## TaW8Zr3 (P3m1, trigonal)
DFT (r2SCAN) results
S-wave velocity of the polycrystalline material: 2.497 km s⁻¹
θD from the mean sound velocity: 316.6 K

## chalcopyrite MgP2Si (I-42d, tetragonal)
r²SCAN+D3(BJ) results
ΔEf: -0.53 eV per atom

## LaOBr, (101) film, about 14 Å thick
hybrid DFT (HSE06) results
calculated band gap: 4.08 eV

## Ge2Mn3SiZr3, film, in (10-10) orientation,, slab thickness of about 11 Å, surface indexed in the ordered cell
vdW-DF2 results
vacuum work function: 3.47 eV